{"formula": "tetragonal Na2SrPuF8", "sg": "I-4m2, No. 119", "xc": "r2SCAN+U", "Bader volume averaged over Na sites [Å^3]": 8.4, "Bader volume averaged over Sr sites [Å^3]": 15.9, "Bader volume averaged over Pu sites [Å^3]": 15.3, "Bader volume averaged over F sites [Å^3]": 15.2}
{"formula": "SrAg3S3", "sg": "R-3", "xc": "r2SCAN meta-GGA", "Bader volume averaged over Ag sites [Å^3]": 20.7, "Bader volume averaged over Sr sites [Å^3]": 18.4, "Bader volume averaged over S sites [Å^3]": 27.0}
{"formula": "orthorhombic C4H3BF2LiNO4", "sg": "Pnma, No. 62", "xc": "r2SCAN+rVV10", "Bader volume averaged over F sites [Å^3]": 16.0}
{"formula": "monoclinic PtGa2I6Cl2", "sg": "C2/m, No. 12", "xc": "r2SCAN+rVV10", "Bader volume averaged over Pt sites [Å^3]": 23.4, "Bader volume averaged over Ga sites [Å^3]": 14.2, "Bader volume averaged over I sites [Å^3]": 44.5, "Bader volume averaged over Cl sites [Å^3]": 35.6}
{"formula": "Fr2SnTeS2", "sg": "C2/m", "xc": "r2SCAN+rVV10", "Bader volume averaged over Fr sites [Å^3]": 45.3, "Bader volume averaged over Sn sites [Å^3]": 21.2, "Bader volume averaged over Te sites [Å^3]": 54.5, "Bader volume averaged over S sites [Å^3]": 38.2}
{"formula": "C16H13FN2O2", "sg": "P-1", "xc": "r2SCAN+rVV10", "Bader volume averaged over C sites [Å^3]": 9.2, "Bader volume averaged over H sites [Å^3]": 6.0, "Bader volume averaged over O sites [Å^3]": 16.2, "Bader volume averaged over N sites [Å^3]": 18.2, "Bader volume averaged over F sites [Å^3]": 17.0}
{"formula": "PdPtGe2", "sg": "P21/m", "xc": "r2SCAN meta-GGA", "Bader volume averaged over Pd sites [Å^3]": 16.8, "Bader volume averaged over Pt sites [Å^3]": 19.4, "Bader volume averaged over Ge sites [Å^3]": 14.5}
{"formula": "rhombohedral CdInAsS", "sg": "R3m, No. 160", "xc": "r2SCAN+rVV10", "Bader volume averaged over Cd sites [Å^3]": 22.0, "Bader volume averaged over In sites [Å^3]": 22.0, "Bader volume averaged over As sites [Å^3]": 32.4, "Bader volume averaged over S sites [Å^3]": 30.3}